Crystal	Space group	Case	Method	Remark	Result
monoclinic Al₂SeS₂	C2/m	T/K = 600	r²SCAN+rVV10	-	median heat-carrier MFP 4.8 nm; median group velocity of heat-carrying phonons 2.6 km/s; median heat-carrier lifetime 1.7 ps
tetragonal Zr₃Pd₄Bi₄	I-42m	T/K = 300	r²SCAN	-	upper cut-off frequency enclosing 50% of the integrated spectral thermal conductivity κ(ω) 32 cm^-1; upper cut-off frequency enclosing 90% of the integrated spectral thermal conductivity κ(ω) 69 cm^-1
orthorhombic zinc germanium nitride	Pna2₁	T/K = 300	r²SCAN	-	upper cut-off frequency enclosing 50% of the integrated spectral thermal conductivity κ(ω) 73 cm^-1; upper cut-off frequency enclosing 90% of the integrated spectral thermal conductivity κ(ω) 131 cm^-1
Ba2AuSb	Fm-3m	holes	HSE06 + SOC	-	Seebeck coefficient at 600 K and a carrier concentration of 1e+18 cm⁻³ 623 μV K⁻¹; Seebeck coefficient at 600 K and a carrier concentration of 1e+19 cm⁻³ 426 μV K⁻¹; Seebeck coefficient at 600 K and a carrier concentration of 1e+20 cm⁻³ 237 μV K⁻¹; Seebeck coefficient at 600 K and a carrier concentration of 1e+21 cm⁻³ 100 μV K⁻¹
orthorhombic PrYbS₃	Cmcm	T/K = 300	r²SCAN	-	cubic anharmonic force as a percentage of the harmonic force at classical thermal displacements 18; percent 4-phonon contribution to τ⁻¹ of heat-carrying phonons 8; percentage contribution of tunneling to thermal conductivity 3
ferroelectric LiTaO3	R3c	-	r²SCAN	-	largest component of the Pockels tensor 25.1 pm/V; largest product of the cubed refractive index and the Pockels coefficient 252 pm/V; largest electro-optic n³r normalised to the permittivity along the field 7.56 pm/V
orthorhombic CaRhSn₂	Cmcm	-	PBEsol + SOC	-	ωp (E ∥ a) 4.7 eV; ħω_p,b 3.6 eV; plasma energy along the c axis 3.7 eV
monoclinic CaNb₃O₈	Cm	-	r²SCAN	-	mean vibrational frequency 349 cm^-1; Debye temp. (from avg. phonon frequency) 669 K; largest phonon band gap 70 cm^-1; ZPE 64.9 meV per atom; cV(298 K) 0.520 J/(g K)
monoclinic DySCl	P2₁/c	-	r²SCAN	-	⟨ħω_LO⟩ 34 meV
hexagonal Dy₃BeCrS₇	P6₃	-	r²SCAN and HSE06	-	strongest IR peak position 167 cm^-1; intensity of the strongest IR band 894 km/mol; combined IR intensity of all vibrational modes 5634 km/mol; highest infrared-active longitudinal optical mode frequency 555 cm^-1
chalcopyrite Ga₀.₅Al₀.₅As	I-42d	-	r²SCAN + SOC	-	Seebeck coefficient Sa of the undoped material at 900 K -284 μV K⁻¹; thermopower S (undoped, c direction, 900 K) -234 μV K⁻¹
tetragonal ZrTiSnO₆	P4₂nm	-	r²SCAN	-	largest longitudinal piezoelectric stress constant 0.43 C m⁻²; effective d33 along the optimum direction 1.2 pC/N; largest shear piezoelectric strain coefficient 2.0 pC/N; magnitude of the hydrostatic piezoelectric strain constant 2.3 pC/N; piezoelectric voltage constant g33 maximized over crystal orientation 3.5 mV m/N; highest electromechanical coupling constant K² (thickness mode) 0.1 %
Y4N2Te2S	C2/m	-	r²SCAN + SOC	The undoped crystal's own electrons and holes change the coefficient by 10 μV/K or more up to 10¹⁸ per cm³ at 900 K, and the second set's often at heavier doping and lower temperature too. Those values hang on the gap, and on giving electrons and holes the same relaxation time. r2SCAN usually makes a gap too narrow. HSE06 gives these bands a gap of 1.51 eV	relaxation-time-normalized electrical conductivity of the undoped crystal at 600 K 0.00017 ×10¹⁸ per Ω m s; relaxation-time-normalized electrical conductivity of the undoped crystal at 900 K 0.010 ×10¹⁸ per Ω m s
YCuPb	P63mc	electrons	HSE06 + SOC	-	Seebeck coefficient at 900 K and a carrier concentration of 1e+18 cm⁻³ -34 μV K⁻¹; Seebeck coefficient at 900 K and a carrier concentration of 1e+19 cm⁻³ -34 μV K⁻¹; Seebeck coefficient at 900 K and a carrier concentration of 1e+20 cm⁻³ -36 μV K⁻¹; Seebeck coefficient at 900 K and a carrier concentration of 1e+21 cm⁻³ -39 μV K⁻¹
trigonal Ba₃In₂WO₉	P-3m1	mobile electrons	HSE06 + SOC	-	maximum S²σ/τ at 300 K 24 ×10¹⁰ W/(m K² s); maximum S²σ/τ at 600 K 23 ×10¹⁰ W/(m K² s); maximum S²σ/τ at 900 K 20 ×10¹⁰ W/(m K² s)
SmAlGe	I41md	electrons	r²SCAN + SOC	The undoped crystal's own electrons and holes change the coefficient by 10 μV/K or more up to 10²⁰ per cm³ at 300 K, up to 10²⁰ at 600 K and up to 10²¹ at 900 K, and the second set's often at heavier doping and lower temperature too. Those values, of which some even have their sign reversed, hang on the overlap, and on giving electrons and holes the same relaxation time. r2SCAN can close a real gap. In the DFT code and without spin-orbit coupling, HSE06 gives these bands no gap	Seebeck coefficient at 600 K and a carrier concentration of 1e+18 cm⁻³ 3 μV K⁻¹; Seebeck coefficient at 600 K and a carrier concentration of 1e+19 cm⁻³ -1 μV K⁻¹; Seebeck coefficient at 600 K and a carrier concentration of 1e+20 cm⁻³ -42 μV K⁻¹; Seebeck coefficient at 600 K and a carrier concentration of 1e+21 cm⁻³ -92 μV K⁻¹